amorphous SiO2 with 4.1 OH per nm², MoF6 adsorbed on a full inhibitor layer of trimethoxy(propyl)silane (bound by Si(nPr)(OMe)3 + H* → SiC5H13O2* + CH4O; 2.8 per nm²), less one molecule per cell,, 1.45 nm² cell by transition-state theory on rev-vdW-DF2//r2SCAN+rVV10 (remark: not checked against measurements; one patch of a glass that a learned potential made; the slab has a lower form; with estimated vibrations) => Arrhenius activation energy of molecular desorption at 400 °C 0.30 eV, log10 of the molecular desorption rate constant in s⁻¹ at 250 °C 12.4, log10 of the molecular desorption rate constant in s⁻¹ at 400 °C 13.1
a-Si₃N₄ with an areal density of 4.3 per nm² for NH₂ and 4.3 per nm² for NH, FC6H4NH2 adsorbed, A = 1.16 nm² per cell by transition-state theory on rev-vdW-DF2//r2SCAN+rVV10 (remark: not checked against measurements; one patch of a glass that a learned potential made; the reference surface relaxed to a lower form; the slab has a lower form) => Arrhenius activation energy of molecular desorption at 250 °C 0.73 eV, log10 of the molecular desorption rate constant in s⁻¹ at 150 °C 8.9, log10 of the molecular desorption rate constant in s⁻¹ at 250 °C 10.5, log10 of the molecular desorption rate constant in s⁻¹ at 350 °C 11.7, log10 of the molecular desorption rate constant in s⁻¹ at 450 °C 12.4